First-principles data

crystal & system & method & remark & result \\
\hline
(100) surface of Si0.5Ge0.5 in the 2×1 reconstruction with one H at each end of every dimer & etch step (*GeH)(*Si)2SiF + HF(g) + H2O(g) → (*GeH)(*Si)SiF2 + *SiH + H2O(g) (HF breaking the Si-Si back bond, with H2O as the proton's relay), at the Si that starts bonded to F at 1.62, Si at 2.35, Si at 2.36 and Ge at 2.46 Å, whose 2.36 Å bond breaks, 1.22 nm² cell & transition-state theory on HSE06-D3(BJ)//r²SCAN+rVV10 with a ωB97M-V cluster correction & r2SCAN+rVV10 missed its lab check on barriers; one random arrangement of the alloy & log₁₀ of the surface reaction rate constant k (s⁻¹) from the adsorbed state at 25 °C -9.6; log₁₀ of the surface reaction rate constant k (s⁻¹) from the adsorbed state at 250 °C -0.9; log₁₀ of the surface reaction rate constant k (s⁻¹) from the adsorbed state at 600 °C 3.7 \\
amorphous SiO2 with 4.1 OH per nm² & reaction O-H* + O-AlMeCl* → (O)2AlCl* + CH4 (later ligand exchange; following O-H* + AlMe2Cl → O-AlMeCl* + CH4; the grafted Al is bonded to one O and one OH of the surface), 1.45 nm² cell & transition-state theory on r²SCAN+rVV10 & this method missed its lab check on barriers; one patch of a glass that a learned potential made & log k (base 10, s⁻¹), 100 °C -3.6; log k (base 10, s⁻¹), 200 °C -0.1; log k (base 10, s⁻¹), 300 °C 2.2; log k (base 10, s⁻¹), 400 °C 3.8 \\
otherwise clean Si(001)-2x1 strained in plane by +1.5% & reaction H* + H* → H2(g) (recombinative desorption) at neighbouring atoms of two dimers in one row (Si-H and Si-H), 2.44 nm² cell & transition-state theory on rev-vdW-DF2//r²SCAN+rVV10 & r2SCAN+rVV10 missed its lab check on barriers; a bare dimer is flat rather than buckled in some state; on this stretched face a flat dimer may be lower & log k (base 10, s⁻¹), 400 °C -0.8; log k (base 10, s⁻¹), 600 °C 2.6; log k (base 10, s⁻¹), 800 °C 4.7; log k (base 10, s⁻¹), 1000 °C 6.2 \\